First-principles data

With r2SCAN, we obtain for tetragonal Ni2Sc2Ge [#139] a ΔEf of -0.33 eV per atom.
Calculations on hexagonal NbLi4S2Cl3 [#187] with r2SCAN+rVV10 yield a ΔEf of -1.86 eV per atom.
With r2SCAN+rVV10, we obtain for AgScVSe4 [Imma] a ΔEf of -1.04 eV per atom.
Calculations on hexagonal BiSrNa [#189] with HSEsol yield a ΔEf of -0.88 eV per atom.
With r2SCAN, we obtain for tetragonal ReTlO4 [#88] a ΔEf of -1.66 eV per atom.
With r2SCAN, we obtain for rhombohedral ordered CoGe0.25Si0.75 [#146] a ΔEf of -0.34 eV per atom.
With r2SCAN, we obtain for orthorhombic CuKS2 [#63] (no spin) a ΔEf of -0.67 eV per atom.
With r2SCAN+rVV10, we obtain for Rb2CuVS4 [Fddd] a ΔEf of -1.20 eV per atom.